Simulation summary

Task: estimate the r²SCAN result for Mo2OsB2 (Pnnm).
Answer: stiffness matrix element C11 539 GPa, stiffness matrix element C12 213 GPa, stiffness matrix element C13 245 GPa, stiffness matrix element C22 597 GPa, stiffness matrix element C23 240 GPa and stiffness matrix element C33 522 GPa

Task: estimate the r²SCAN result for Sr2PtAu3 (Pmm2).
Answer: stiffness matrix element C11 61.4 GPa, stiffness matrix element C12 36.5 GPa, stiffness matrix element C13 37.1 GPa, stiffness matrix element C22 120 GPa, stiffness matrix element C23 99.1 GPa and stiffness matrix element C33 117 GPa

Q: What does r²SCAN give for EuGa2As2O7 (R32)?
A: The atomic volume is 16.1 Å3/atom.

Task: estimate the r²SCAN result for Sc2Mn2Ni15 (R-3m).
Answer: maximum ρλ over the transport axes 15.8 ×10⁻¹⁶ Ω m² and spin polarization of the current 42 %

Task: estimate the r2SCAN + spin-orbit coupling result for Cs3SbS3 (P2_13).
Answer: SOC-induced valence-band spin splitting 0.00 meV, valence-band spin-splitting constant 0.06 eV Å and spin-orbit-induced spin splitting in the conduction band 17 meV

Task: estimate the r²SCAN result for Zn4SiS6 (Cc).
Answer: ΔE(VB1–VB2) 0.03 eV

Q: What does r2SCAN+rVV10 give for CsRuBr6 (F-43m)?
A: The electron occupation of the 5p subshell per cesium atom is 6.0, the occupied Cs 5p band centre relative to the VBM is -6.64 eV, the electron occupation of the 4d subshell per ruthenium atom is 6.3, the occupied Ru 4d band centre relative to the VBM is -3.80 eV, the electron occupation of the 4p subshell per bromine atom is 5.3 and the occupied Br 4p band centre relative to the VBM is -1.71 eV.

Q: What does r²SCAN give for ScRh3B4 (P6_3/m)?
A: The mean imaginary part of the interband dielectric function from 800 to 2500 nm is 15.

Task: estimate the r2SCAN+rVV10 shifted to the HSE06 gap result for IrHBr4 (C2/c).
Answer: energy at which direct absorption first reaches 1 per micrometre 3.19 eV, calculated optical absorption onset relative to Eg 0.17 eV, energy at which direct absorption first reaches 10 per micrometre 3.37 eV, direct-transition absorption coefficient α(589 nm) 0.00 per μm and photovoltaic efficiency limit of a 0.5 μm film from direct optical transitions 2.8 %

Q: What does r²SCAN give for Ba2PdCu3Sb4 (P-4m2)?
A: The enthalpy of formation is -0.61 eV atom⁻¹.

Task: estimate the r2SCAN+rVV10 result for Rb2AgMnS4 (Fddd).
Answer: principal component of the electric field gradient at the manganese site 0.93 ×10²¹ V/m², EFG asymmetry (Mn) 0.12, magnitude of CQ(Mn) 7.45 MHz, frequency of the uppermost Mn NQR line 2.23 MHz, principal component of the electric field gradient at the sulfur site -7.87 ×10²¹ V/m² and EFG asymmetry (S) 0.84

Q: What does r2SCAN+rVV10 give for MnTa2Te6 (C2/m)?
A: The Fermi-level density of states g(EF) in the presence of SOC is 0.41 per eV per atom.